Simulation summary

Calculations on Mn on the Ru site (MnRu) in marcasite-type ruthenium diphosphide (space group Pnnm, No. 58) (site fraction 1/8) with PBE yield a substitution energy of 0.6 eV.
Calculations on the (100) tetragonal AlGa₂As₂Sb surface (space group I4̄m2, No. 119) (film thickness 8.4 Å) with PBEsol (remark: doubtful: it includes the strain energy of another functional's geometry) yield a surface energy per unit area of 0.6 J/m².
With PBE, we obtain for the (001) Pt2Mo-type Ni₂V surface (film thickness 11.3 Å) a WF of 4.9 eV.
When MoS2 (P63/mmc) is measured, the electron affinity is 4 eV. With PBE+D3(BJ), we obtain for an isolated sheet of 3R-molybdenum disulfide (space group R3m, No. 160) (number of layers: 5) (remark: doubtful) an electron affinity of 4.2 eV.
Calculations on Ta substituting for Hf in HfS3 (space group P21/m) (under +1.5% of biaxial strain in the (001) plane, 1 in 8) with PBE+D3(BJ) yield an a-axis length of 5.121 Å, a b of 3.626 Å, a c lattice constant of 8.774 Å, an average nearest-neighbor distance at the 8-coordinate dopant site of 2.567 Å and a volume change per atom of -0.339 %.
With PBE, we obtain for the (010) surface of Pd2GeSi (space group Pmc21) (12.6 Å film) a nearest-neighbor distance averaged over all atoms of 2.465 Å, a slab thickness d between the centres of the outermost atoms of 11.38 Å and a minimum interatomic distance of 2.374 Å.
Calculations on the (010) monoclinic AlGaInP₃ surface (space group Cm, No. 8) (film thickness 7.9 Å) with PBE yield an IP of 5.5 eV.
Calculations on the (100) orthorhombic GeSiO₄ surface (space group Pmn2₁, No. 31) (film thickness 8.4 Å) with PBEsol yield an electron affinity of 5.7 eV.
With PBEsol, we obtain for the (010) monoclinic GST surface (space group Cm, No. 8) (film thickness 6.0 Å) a surface energy per unit area of 0.2 J/m².
With RPBE, we obtain for B on the C site (BC) (site 2 of 2) in rhombohedral Nb₄C₃ (space group R3̄m, No. 166) (site fraction 1/12) a DOS within ~0.4 eV of E_F of 0.391 states/eV per atom.
With LDA, we obtain for a (001) surface slab of AlPt (approximately 7 Å thick) a DOS within ~0.2 eV of E_F of 0.324 states/eV per atom.
With PBE, we obtain for Mg substituting for Sc in ScGa2AlN4 (space group P3m1) (1 in 4) an a-axis length of 3.247 Å, a c lattice constant of 10.62 Å, an average nearest-neighbor distance at the 4-coordinate dopant site of 2.062 Å and a volume change per atom of -0.549 %.